First-principles data

Within optB88-vdW//rev-vdW-DF2, the splitting of adsorbed SiH2I2 into adsorbed SiH2I and one iodine adatom on Si-terminated NbSi2(10-12) with silicon predeposited at an areal density of 13.7 atoms/nm² (in-plane cell area 1.53 nm²) (remark: the same calculation in rev-vdW-DF2 missed its lab check on clean surfaces' barriers; the surface itself rearranges; the layer has a lower arrangement that the search missed) is found to have a reverse activation barrier from the separately adsorbed products of 1.47 eV.
scission of SiH3CH3* into CH3* and SiH3* on Si-terminated WSi2 (112) in its tetragonal form, precovered with 14.5 silicon atoms per nm² (in-plane cell area 1.24 nm²) was studied in rev-vdW-DF2 (remark: this method missed its lab check on clean surfaces' barriers; the surface itself rearranges; an adsorbed state may be short-lived; the layer rearranges into a lower form than its reference; the search may have missed a lower arrangement of the layer), where its reverse activation barrier from the separately adsorbed products equals 3.30 eV.